formula & space group & case & method & remark & highest zone-center phonon [cm-1] \\
\hline
rhombohedral aluminium monotelluride (AlTe) & R3m & - & rev-vdW-DF2 & without LO-TO splitting & 426 \\
tetragonal NiCoIr₂ & I4̄m2 & - & DFT (PBEsol) & without LO-TO splitting & 257 \\
Y2ZnPd3 & R-3m & - & PET-OMat-S (machine-learned potential) & without LO-TO splitting & 243 \\
orthorhombic Ta₃Nb & Immm & at 8 gigapascals & HSE06 hybrid DFT & without LO-TO splitting & 213 \\